DFT results

At the r²SCAN molecular dynamics level, the recoil ejection of O from the surface of bare wurtzite ZnO(10-10) (one trajectory, outermost O atom with 3 O-Zn bonds to the surface given 9.661 eV at 50° from the outward surface normal, random unshadowed azimuth, cell area 1.34 nm², T = 0 K) (remark: may be off, as the trajectory didn't conserve energy well) shows an out-of-plane kinetic energy of the oxygen atom at 7.75 fs of 3.82 eV, an out-of-plane kinetic energy of the oxygen atom at 15.37 fs of 2.89 eV, an out-of-plane kinetic energy of the oxygen atom at 25.42 fs of 1.75 eV, an out-of-plane kinetic energy of the oxygen atom at 36.67 fs of 1.12 eV, an out-of-plane kinetic energy of the oxygen atom at 52.91 fs of 0.60 eV and an out-of-plane kinetic energy of the oxygen atom at 74.55 fs of 0.38 eV.